We ran PBEsol on TaPd (space group P4/nmm) (-1.5% biaxial strain in the (001) plane) and found that its density of states N(E) averaged over approximately E_F ± 0.2 eV is 0.541 states/eV per atom, its strain energy per atom is 7.448 meV per atom and its average in-plane stress (σ_xx + σ_yy)/2 (tensile > 0) is -4.780 GPa.
We ran PBEsol on Mg₂ZrN₂ (space group P3̄m1) and found that its density of states N(E) averaged over approximately E_F ± 0.2 eV is 0.252 states/eV per atom.
When TaRuIrRh (space group Pmmm) (lattice parameters set to TaRuIrCo values) is calculated with r2SCAN, the density of states N(E) averaged over approximately E_F ± 0.2 eV is 0.642 states/eV per atom, the average electron speed at the Fermi level is 5.374 10⁵ m/s, the intraband plasma frequency ω_p (isotropic average) is 6.483 eV and the ρ_0λ averaged over transport directions is 7.568 10⁻¹⁶ Ω m².
We ran SG4 on WMoRuPt (space group Ama2) and found that its density of states N(E) averaged over approximately E_F ± 0.2 eV is 0.715 states/eV per atom.
When Hf2TaMo3 (space group Cmm2) is calculated with r²SCAN+SOC, the density of states N(E) averaged over approximately E_F ± 0.2 eV is 1.004 states/eV per atom.
When HfTiOS (space group R3m) is calculated with vdW-DF3-opt1, the density of states N(E) averaged over approximately E_F ± 0.2 eV is 0.484 states/eV per atom and the average electron speed at the Fermi level is 3.847 10⁵ m/s.
We ran r²SCAN+D3(BJ) on Hf₃S₄Te₂ (space group C2/m) (-1% isotropic strain within the (100) plane) and found that its density of states N(E) averaged over approximately E_F ± 0.2 eV is 0.118 states/eV per atom, its strain energy per atom is 1.118 meV per atom and its average in-plane stress (σ_xx + σ_yy)/2 (tensile > 0) is -0.595 GPa.
We ran MN15-L on BaIrRhO₆ (space group P312) (uniaxial strain ε = -1% along [0001]) and found that its density of states N(E) averaged over approximately E_F ± 0.2 eV is 0.338 states/eV per atom.